monoclinic K6Si2O7 (P21/c), N dopant on an O site (site 3 of 4), 1/14 substitution by PBEsol → calculated largest gap near EF 2.297 eV, calculated E_gap (HOMO-LUMO) 0.538 eV